DFT results

With r2SCAN+D3(BJ), we obtain for yttrium chloride (space group R-3, rhombohedral) (external pressure of 1 GPa) a hole effective mass mh* harmonically averaged over directions of 1.204 m0.
With DFT (PBEsol), we obtain for Cd3ZnSe4 (space group Cm, monoclinic) a hole effective mass mh* harmonically averaged over directions of 0.174 m0.
Calculations on α-gallium phosphate with DFT (PBE) (remark: doubtful) yield a hole effective mass mh* harmonically averaged over directions of 6.789 m0.
Calculations on Zn10SSe8Te (space group Cm) with DFT (PBEsol) (remark: doubtful) yield a hole effective mass mh* harmonically averaged over directions of 0.261 m0.
With DFT (PBEsol), we obtain for CdZnGe2O6 (space group R3, rhombohedral) (remark: doubtful) a hole effective mass mh* harmonically averaged over directions of 2.393 m0.
With LDA+U, we obtain for SnCdO2 (space group P4mm, tetragonal) a hole effective mass mh* harmonically averaged over directions of 0.650 m0.
With LAK, we obtain for YInGaN3 (space group C2/m, monoclinic) a hole effective mass mh* harmonically averaged over directions of 0.705 m0.
Calculations on SnSiO4 (space group I-4, tetragonal) (same cell size and shape as GeSiO4) with PW91 (remark: doubtful) yield a hole effective mass mh* harmonically averaged over directions of 3.466 m0.
Calculations on CdZn5O6 (space group Cm, monoclinic) (+2.4% biaxial strain parallel to (100)) with AM05 yield a hole effective mass mh* harmonically averaged over directions of 0.351 m0, an elastic strain energy of 7.099 meV/atom and an average in-plane stress (tensile positive) of 3.776 GPa.
With r2SCAN meta-GGA, we obtain for InAl4Sb5 (space group Cm, monoclinic) a hole effective mass mh* harmonically averaged over directions of 0.200 m0.
With DFT (PBE), we obtain for Ga2Al2SbAs3 (space group P-4m2, tetragonal) a hole effective mass mh* harmonically averaged over directions of 0.109 m0.
Calculations on TiGeSi2N4O2 (space group P1, triclinic) (uniaxial [010] strain of -1%) with DFT-LDA (remark: doubtful) yield a hole effective mass mh* harmonically averaged over directions of 2.778 m0.
With DFT-LDA, we obtain for boron phosphide (space group P-6m2, hexagonal) (remark: doubtful: the k-points may have missed a band edge, or a crossing of bands) a hole effective mass mh* harmonically averaged over directions of 0.323 m0.
With r2SCAN meta-GGA, we obtain for GaAlBN3 (space group P3m1, trigonal) a hole effective mass mh* harmonically averaged over directions of 0.566 m0.
Calculations on Cs2LiVS4 (space group Fddd, orthorhombic) (uniaxial [010] strain of +2.4%) with GLLB-SC yield a hole effective mass mh* harmonically averaged over directions of 2.712 m0.
Calculations on BaAl2SnO6 (space group R32, rhombohedral) (external pressure of 3 GPa) with DFT (PBE) (remark: doubtful) yield a hole effective mass mh* harmonically averaged over directions of 1.208 m0.
With rSCAN, we obtain for Ga2Al2AsP3 (space group Fmm2) (+1% uniaxial strain along [010]) a hole effective mass mh* harmonically averaged over directions of 0.264 m0.
With GFN1-xTB (tight binding), we obtain for AgCuBr2 (space group P3m1) (remark: doubtful) a hole effective mass mh* harmonically averaged over directions of 2.822 m0.
Calculations on Mg2ZnO3 (space group P3m1) (+1.6% biaxial strain in the (0001) plane) with DFT-LDA yield a hole effective mass mh* harmonically averaged over directions of 1.086 m0, an elastic strain energy of 3.017 meV/atom and an average in-plane stress (tensile positive) of 2.497 GPa.
Calculations on Ba3MgP2O (space group P4/mmm, tetragonal) with PBEsol+U yield a hole effective mass mh* harmonically averaged over directions of 0.344 m0.
With rVV10, we obtain for Sr2BiTaO6 (space group Pmm2, orthorhombic) (remark: doubtful) a hole effective mass mh* harmonically averaged over directions of 1.149 m0.
Calculations on MgSiV2O8 (space group Amm2, orthorhombic) with DFT-LDA (remark: doubtful) yield a hole effective mass mh* harmonically averaged over directions of 1.718 m0.
Calculations on In4P3As (space group Amm2, orthorhombic) with DFT-LDA yield a hole effective mass mh* harmonically averaged over directions of 0.080 m0.
With DFT (PBEsol), we obtain for Mg4GeSiO8 (space group P3m1, trigonal) (uniaxial [0001] strain of -0.8%) a hole effective mass mh* harmonically averaged over directions of 3.447 m0, an elastic strain energy of 0.701 meV/atom and a stress along the uniaxial loading direction (positive for tension) of -2.395 GPa.